Calculated properties

| compound | symmetry | system | functional | remark | result |
|---|---|---|---|---|---|
| AlIn2N4Sc | Cmmm | -1% uniaxial deformation along [001] | r²SCAN | - | volume per atom 11.3 Å3/atom |
| MgS | R3m | - | HISS | - | computed band-gap energy 5.09 eV |
| LaNiP | I41md | - | OFR2 | - | enthalpy of formation -1.25 eV per atom |
| I6K2LaTl | R3 | - | r²SCAN | - | enthalpy of formation -1.67 eV per atom |
| Cd2MgSeTe2 | Cm | at 2 GPa | r²SCAN | - | lattice constant a 14.72 angstrom; cell parameter along the b axis 4.459 angstrom; c 6.260 angstrom; density 5.204 g/cc; average distance from each atom to its closest neighbor 2.640 angstrom; minimum first-shell distance around Mg 2.526 angstrom |
| Ir2Sc3Sn3 | P-62m | - | PET-OMat-S (machine-learned potential) | - | isotropic shear modulus μ (Hill approximation) 52.66 GPa; isotropic Young's modulus in the Voigt–Reuss–Hill (VRH) scheme 134.6 GPa; elastic stiffness constant C11 172.7 GPa; elastic stiffness constant C12 80.50 GPa; elastic stiffness constant C13 65.95 GPa; elastic stiffness constant C33 144.9 GPa |
| MgSe4Sn3 | Cmmm | - | HSE | - | computed band-gap energy 0.00 eV |
| Sr2Ag3In | Cm | - | HSE | without LO-TO splitting | highest optical phonon frequency at Γ 136 1/cm |
| AuCs3I2 | I4/mmm | - | N12 | - | enthalpy of formation -1.04 eV per atom |
| HgTe2Zn | P3m1 | biaxially strained by +1.5% in the (11-20) plane | GGA-PBEsol | without LO-TO splitting | highest optical phonon frequency at Γ 175 1/cm |
| Ta4TiW5 | P4/mmm | - | r²SCAN+SOC | - | volume per atom 16.6 Å3/atom |
| ClCsO2Rb | Cm | - | SevenNet-0 (machine-learned potential) | - | lowest zone-centre optic mode frequency (negative when imaginary) 49.00 1/cm |